| Formula | Space group | Theory | Remark | Theoretical excitonic binding energy entering the optical bandgap [eV] |
|---|---|---|---|---|
| InS$_6$Sb$_3$ | Cmc2$_1$ | the Wannier-Mott model (on r2SCAN's masses and permittivity) | by the Wannier-Mott model | 0.05 |